DFT results

beta-Ga2O3 [C2/m], vacancy of Ga next to interstitial H, charge -2, at a 4-fold site of Ga, 4-fold site of Ga and a 4-fold site of Ga, C1 symmetry, local vibrational mode: the 2nd highest of 2, a bend or wag of H across its bond to O by PBEsol at r2SCAN's lattice => harmonic vibrational frequency 879 1/cm
magnesium oxide (MgO) [Fm-3m], fluorine-for-oxygen substitution adjacent to a boron-for-magnesium substitution, charge +1, Cs symmetry, local vibrational mode: the highest of 3, mainly a stretch of O-B by RPBE at r2SCAN's lattice (remark: its lab check passed, but had no case like this) => harmonic vibrational frequency 797 1/cm
silicon-I, carbon at an interstitial site adjacent to a substitutional arsenic dopant, charge -1, Cs symmetry, local vibrational mode: the highest of 2 by RPBE at r2SCAN's lattice => harmonic wavenumber for a supercell of 64 lattice sites with single-k-point sampling 965 1/cm
amorphous Si2N2O surface terminated with 1.7 NH2, 3.4 OH and 3.4 NH groups per nm², band of the N-H stretch of hydrogen-bonded NH bonded to two Si (mixed with the O-H stretch of hydrogen-bonded OH bonded to Si; the higher in wavenumber of 2 such; one mode per cell), 1.2 nm² cell by DFT-PBEsol (remark: such values missed their lab check in r2SCAN+rVV10; one small patch, and a learned potential made the glass) => harmonic frequency 3460 1/cm
Ge(100)-(2×1):H with one H bonded to each Ge of every dimer, gain peak (mostly the antisymmetric deformation of CH3 bonded to Si) in the infrared difference spectrum (after less before, reacting groups only, field normal to the surface, 20 cm-1 line width) of the step Ge-H* + SiMe3(NMe2) → Ge-SiMe3* + HNMe2, 1.3 nm² cell by r2SCAN+rVV10 (remark: the product may have lower forms) => harmonic frequency 1437 1/cm
GaAs(100)-(2×2), ending in As dimers with one H each, band of the As-H stretch of AsH bonded to As and two Ga (4 modes per cell), 1.3 nm² cell by rev-vdW-DF2 => mean harmonic wavenumber weighted by IR intensity 2078 1/cm
(101)-oriented alpha-cristobalite SiO2 with 4.9 Q3 Si-OH surface sites per nm², band of the bend of OH bonded to Si (one mode per cell) at the reacting site before the step Hf-O-H* + SiCl4 → Hf-O-SiCl3* + HCl (earlier: HfCl4 binds at O-H and loses Cl as HCl, then H2O replaces the grafted group's Cl with OH, releasing HCl (three times)), 1.6 nm² cell by DFT-PBEsol (remark: such values missed their lab check in r2SCAN+rVV10) => harmonic frequency 1106 1/cm
wurtzite GaN [P63mc], Fe on Ga's site next to interstitial H, charge +1, C3v symmetry, local vibrational mode: the 2nd highest of 3, a bend or wag of H across its bond to N, 2-fold degenerate by DFT-r2SCAN => harmonic vibrational frequency 809 1/cm, harmonic frequency from the reduced set of displacements used to compare functionals 813 1/cm
monoclinic hafnium oxide, carbon-for-oxygen substitution adjacent to a barium-for-hafnium substitution, charge +2, at a 3-fold site of O, C1 symmetry, local vibrational mode: the 3rd highest of 3 by DFT-r2SCAN (remark: its lab check passed, but had no case like this; the structure may be metastable in r2SCAN; may lie within the host's longitudinal optical band) => harmonic vibrational frequency 853 1/cm, ω_harm (¹²C → ¹³C at the defect's C) 849 1/cm
β-Si3N4(0001) with 6.0 NH2 and 6.0 NH per nm², band of the twist of SiH2 bonded to I and N (mixed with the bend of NH bonded to two Si; skeletal bend at SiH2 bonded to I and N; one mode per cell) at the reacting site after the step N-H* + SiH2I2 → N-SiH2I* + HI, 1.5 nm² cell by r2SCAN+rVV10 (remark: such values missed their lab check in r2SCAN+rVV10; the product may have lower forms) => harmonic frequency 811 1/cm
W(110), with half a layer of O in threefold hollows (2×1), band of the symmetric W-O stretch of O bonded to three W (8 modes per cell), 1.1 nm² cell by DFT-PBEsol (remark: such values missed their lab check in r2SCAN+rVV10) => mean harmonic wavenumber weighted by IR intensity 590 1/cm
gaseous NHBr2⁺, doublet, cation of: dibromoamine by ωB97X-D3(BJ) => harmonic vibrational wavenumber (mode 1 of 6, in increasing order) 204 1/cm, harmonic vibrational wavenumber (mode 2 of 6, in increasing order) 395 1/cm, harmonic vibrational wavenumber (mode 3 of 6, in increasing order) 638 1/cm, harmonic vibrational wavenumber (mode 4 of 6, in increasing order) 805 1/cm, harmonic vibrational wavenumber (mode 5 of 6, in increasing order) 1329 1/cm, harmonic vibrational wavenumber (mode 6 of 6, in increasing order) 3512 1/cm
2H-MoS2 [P63/mmc], O on S's site next to a vacancy of S, 2H polytype, at the measured lattice, charge 0, C3v symmetry, local vibrational mode: the 2nd highest of 2, 2-fold degenerate by DFT-HSE06 (remark: may lie within the host's longitudinal optical band) => harmonic vibrational frequency 513 1/cm
anatase titanium dioxide, nitrogen-for-oxygen substitution, charge -1, C2v symmetry, local vibrational mode: the only one by HSE06 at r2SCAN's lattice (remark: its lab check passed, but had no case like this; may lie within the host's longitudinal optical band) => harmonic vibrational frequency 916 1/cm
gaseous AsHF⁺, singlet, cation of: fluorohydridoarsenic by ωB97X-D3(BJ) => harmonic vibrational wavenumber (mode 1 of 3, in increasing order) 826 1/cm, harmonic vibrational wavenumber (mode 2 of 3, in increasing order) 890 1/cm, harmonic vibrational wavenumber (mode 3 of 3, in increasing order) 2238 1/cm
α-alumina [R-3c], hydrogen at an interstitial site adjacent to an oxygen vacancy defect, charge -3, C1 symmetry, local vibrational mode: the highest of 3 by PBEsol at r2SCAN's lattice => harmonic vibrational frequency 1752 1/cm
AlN(0001) with NH3 on one quarter of the topmost Al atoms and NH2 on all the others, band of the Al-N stretch of NH2 bonded to Al (mixed with the motion of the slab's own bonds; the higher in wavenumber of 2 such; one mode per cell), 1.0 nm² cell by DFT-PBEsol (remark: the slab has an unscreened polarization field; less sure, as it couples to atoms that were held) => harmonic frequency 715 1/cm
bixbyite indium oxide, hydrogen at an interstitial site adjacent to an indium vacancy defect, charge -2, C1 symmetry, local vibrational mode: the 2nd highest of 3, a bend or wag of H across its bond to O by RPBE at r2SCAN's lattice => harmonic vibrational frequency 1023 1/cm
gaseous HfFCl⁻, doublet, anion of: chlorofluorohafnium by ωB97X-D3(BJ) => harmonic vibrational wavenumber (mode 1 of 4, in increasing order) 35 1/cm, harmonic vibrational wavenumber (mode 2 of 4, in increasing order) 40 1/cm, harmonic vibrational wavenumber (mode 3 of 4, in increasing order) 297 1/cm, harmonic vibrational wavenumber (mode 4 of 4, in increasing order) 555 1/cm
gaseous NHF⁺, singlet, cation of: fluorohydridonitrogen by ωB97X-D3(BJ) (remark: a ground state's spin is unsure) => harmonic vibrational wavenumber (mode 1 of 3, in increasing order) 1344 1/cm, harmonic vibrational wavenumber (mode 2 of 3, in increasing order) 1485 1/cm, harmonic vibrational wavenumber (mode 3 of 3, in increasing order) 3081 1/cm
gaseous BeF2, name: beryllium difluoride by ωB97X-D3(BJ) => harmonic vibrational wavenumber (mode 1 of 4, in increasing order) 351 1/cm, harmonic vibrational wavenumber (mode 2 of 4, in increasing order) 359 1/cm, harmonic vibrational wavenumber (mode 3 of 4, in increasing order) 717 1/cm, harmonic vibrational wavenumber (mode 4 of 4, in increasing order) 1555 1/cm
gaseous AlHBr2, name: dibromohydridoaluminium by ωB97X-D3(BJ) => harmonic vibrational wavenumber (mode 1 of 6, in increasing order) 108 1/cm, harmonic vibrational wavenumber (mode 2 of 6, in increasing order) 377 1/cm, harmonic vibrational wavenumber (mode 3 of 6, in increasing order) 446 1/cm, harmonic vibrational wavenumber (mode 4 of 6, in increasing order) 494 1/cm, harmonic vibrational wavenumber (mode 5 of 6, in increasing order) 649 1/cm, harmonic vibrational wavenumber (mode 6 of 6, in increasing order) 2032 1/cm
4H-silicon carbide, hydrogen at an interstitial site adjacent to a silicon vacancy defect, 4H polytype, charge -2, C1 but nearly Cs symmetry, local vibrational mode: the 2nd highest of 3, a bend or wag of H across its bond to C by PBEsol at r2SCAN's lattice => harmonic vibrational frequency 986 1/cm